DFT results

At the phonons alone in r2SCAN, at 300 K level, Zr2B2C (R-3m, #166) shows an electron mean free path λ at room temperature (r2SCAN) of 35.7 nm.
At the phonons alone in r2SCAN, at 300 K level, HfNb7Mo4 (P-3m1, #164) shows an electron mean free path λ at room temperature (r2SCAN) of 3.8 nm.
At the phonons alone in r2SCAN, at 300 K level, Tm2RuIr3 (P63/mmc, #194) shows an electron mean free path λ at room temperature (r2SCAN) of 3.3 nm.
At the phonons alone in r2SCAN, at 300 K level, LuSc3Ir4 (Im-3m, #229) shows an electron mean free path λ at room temperature (r2SCAN) of 88.3 nm.
According to phonons alone in r2SCAN, at 300 K, SmLu2Bi3 (P-3m1, #164) has an electron mean free path λ at room temperature (r2SCAN) of 29.8 nm.
According to phonons alone in r2SCAN, at 300 K, half-Heusler MgCuSn has an electron mean free path λ at room temperature (r2SCAN) of 19.1 nm.
According to phonons alone in r2SCAN, at 300 K, Li2Pt2As (C2/c) has an electron mean free path λ at room temperature (r2SCAN) of 18.6 nm.
According to phonons alone in r2SCAN, at 300 K, TaNi2TeSe (Pnma, #62) has an electron mean free path λ at room temperature (r2SCAN) of 3.4 nm.